First-principles data

1. electron-impact cracking of OsOCl gas to OsCl⁺ + O + 2e⁻: PBE0-D3(BJ)//ωB97X-D3(BJ) (remark: not checked against measurements) thermochemical threshold at 0 K 14.40 eV
2. heavily doped SiGe (F-43m) with 3.7% substitution of Si by C ([C] = 8.7×10²⁰ cm⁻³), ordered alloy, periodic array of neutral dopants, at the undoped r2SCAN lattice: DFT-r2SCAN (remark: not checked against measurements) mean stress-free linear lattice strain -0.582 %, ratio of linear lattice strain to dopant concentration, ε/N -6.70 Å^3, theoretical band gap change due to dopant-induced lattice strain alone -0.027 eV
3. silver in Fm-3m, suspended 0.46 nm diameter [100]-oriented nanowire, 4 atoms per repeat, 300 K, current along the wire: PBEsol on rescaled r2SCAN geometries (remark: not checked against measurements) conductance in the ballistic limit 3.00 G₀, conductance per unit cross-section in the ballistic limit 1.42 ×10¹⁵ S/m², ballistic conductance per unit area relative to bulk 1.63, (σ/τ)/(σ/τ)_bulk at equal constant τ 1.09
4. dissociation step *CH₂C → *CH₂ + *C on the (110) facet of RhAl terminated by both Al and Rh: optB88-vdW//rev-vdW-DF2 (remark: the same calculation in rev-vdW-DF2 missed its lab check) activation energy from the adsorbed reactant 2.23 eV
5. fluorine incorporated in place of oxygen in an amorphous In-Ga-O network (In-to-Ga ratio of 1 to 1), at an O site originally bonded to Ga at 1.84 Å, In at 2.02 Å, In at 2.21 Å: HISS (remark: a learned potential made the glass; not checked against measurements; one site in one model) (−1/+1) defect level below the bottom of the conduction band -0.38 eV
6. dissociative electron attachment to gas-phase SnH₂(C₂H₄) yielding SnH(C₂H₄)⁻ + H: r2SCAN-D4//ωB97X-D3(BJ) (remark: not checked against measurements) thermochemical threshold at 0 K 1.21 eV
7. gas-phase reaction RuO4 + SiH3NHSiH3 → RuO3(N(SiH3)2)(OH), second reactant: a molecular model of an imide bridge; surface modeled: silicon nitride: PBE0-D3(BJ)//ωB97X-D3(BJ) (remark: not checked against measurements; spin-contaminated; part of the path wasn't followed, so the barrier may be higher) enthalpy of activation at 298 K (singlet pathway, from separated reactants) 118.8 kJ/mol
8. Au(111) + 3.4 Cl nm⁻² (terrace), etch step *AuCl + *Cl → AuCl2(g) (the Au is an adatom, and takes Cl from the terrace), 1.16 nm² cell: transition-state theory on rev-vdW-DF2//r2SCAN+rVV10 (remark: not checked against measurements; the products lie above the transition state; the saddle may be that of another motion) log10 of the first-order rate constant k (s⁻¹) for crossing the barrier at 25 °C 10.7, log10 of the first-order rate constant k (s⁻¹) for crossing the barrier at 250 °C 11.4, log10 of the first-order rate constant k (s⁻¹) for crossing the barrier at 600 °C 11.8
9. Sc-doped monoclinic Hf₀.₅Zr₀.₅O₂ (P21/c) with Sc on 6.25% of cation sites and charge-compensating vacancies on 1.56% of O sites, clamped to the polar phase's (111) plane at -2% biaxial strain, in its own lowest orientation, one quasi-random Hf15Zr15Sc2O63 cell: HSE06 on r2SCAN+rVV10 geometries (remark: not checked against measurements; the monoclinic phase is strongly distorted) energy relative to the polar o-phase (Pca2_1) film -20.5 meV per formula unit
10. single Cu atom on unsupported single-vacancy (SV) graphene, one C removed and the 3 vacancy-edge atoms exchanged for N: r2SCAN+rVV10 (remark: this method missed its lab check) binding energy at the most stable site, relative to the free atom (positive = bound) 3.65 eV, saddle-point energy for passing through, measured from the free-atom limit -2.59 eV, most favorable site energy measured from bulk copper 0.48 eV, E_TS for penetration vs. bulk Cu 1.54 eV, lowest-energy-site energy with respect to an adatom on the pristine monolayer -3.03 eV, energy relative to an adatom on the pristine sheet at the transition state for passing through -1.97 eV
11. isolated neutral Al–I atom pair, lowest electronic state found, spin-unrestricted: scalar-relativistic r2SCAN number of unpaired electrons (n_α − n_β) at r = 1.2 Å 0.00, number of unpaired electrons (n_α − n_β) at r = 1.3 Å 0.00, number of unpaired electrons (n_α − n_β) at r = 1.4 Å 0.00, number of unpaired electrons (n_α − n_β) at r = 1.5 Å 0.00, number of unpaired electrons (n_α − n_β) at r = 1.6 Å 0.00, number of unpaired electrons (n_α − n_β) at r = 1.8 Å 0.00
12. Ni at the Σ5 (001) twist boundary in face-centred cubic Rh, one solute atom per 0.72 nm²: DFT-PBEsol (remark: the same calculation in r2SCAN missed its lab check) solute binding energy at the most stable site relative to a substitutional site in bulk Rh, negative if bound -0.18 eV
13. TiSi₂(001) (Strukturbericht C54, clean surface), Cl atom (bonded to Si, and to Ti of the surface) of intact adsorbed SiMe3Cl, coverage 0.64 per nm²: r2SCAN ΔSCF on r2SCAN+rVV10 geometries (remark: not checked against measurements; the thin slab distorts; the surface is metastable, as it has a lower form; at best metastable, as a reacted form is lower) core-level Cl 2p3/2 binding-energy shift (relative to Cl bonded to Si in gaseous SiMe3Cl, after adding the adsorbate-free surface's work function) -0.77 eV, initial-state part of the Cl 2p3/2 shift (relative to Cl bonded to Si in gaseous SiMe3Cl, after adding the adsorbate-free surface's work function) 1.46 eV, final-state (screening) part of the Cl 2p3/2 shift (relative to Cl bonded to Si in gaseous SiMe3Cl, after adding the adsorbate-free surface's work function) -2.23 eV
14. reaction AlH(Me-amd)* → Al(Me-amd)* + H* on Al/Sc-terminated Al3Sc(111), Me-amd: N,N'-dimethylacetamidinate: harmonic transition-state theory on rev-vdW-DF2 (remark: this method missed its lab check on barriers) log10 of the forward rate constant in s⁻¹ at 200 °C 7.7, log10 of the forward rate constant in s⁻¹ at 300 °C 8.8, log10 of the forward rate constant in s⁻¹ at 400 °C 9.5, base-10 logarithm of the per-site reverse rate constant in s⁻¹ at 300 °C and unit coverages 11.0
15. otherwise unpassivated AlN(10-10) surface, reaction NH3(g) + H* → NH2* + H2(g) (exchange with a surface group; the molecule's H atom bonds to the surface group's H atom, and the rest of the molecule stays on the surface) at a surface Al atom, 1.23 nm² cell: r2SCAN+rVV10 (remark: the saddle covers only a later part of the step; the saddle may be that of another motion) R(H-H) in the transition-state geometry, new bond 0.76 Å, R(N-H) in the transition-state geometry, bond broken 2.74 Å, R(Al-H) in the transition-state geometry, bond broken 3.78 Å, lower bound on the imaginary vibrational wavenumber of the transition state 297 1/cm
16. a shorted capacitor of polar (Pca21) ZrO2 (111) between Ti(0001) electrodes, 6 cation planes thick, hcp Ti strained to fit the film, single domain, polarization counted from cubic fluorite: RPBE on r2SCAN+rVV10 geometries (remark: the same calculation in HSE06 missed its lab check; the electrode is strained by up to 7.4%; an electrode reconstructed; an interface reacted) electron barrier height for polarization directed away from the interface 0.80 eV, Schottky barrier for electrons Φ_Bn (P toward the contact) 0.88 eV, Schottky barrier for holes Φ_Bp (P away from the contact) 3.11 eV, E_F − E_V at the interface that the polarisation points towards 3.03 eV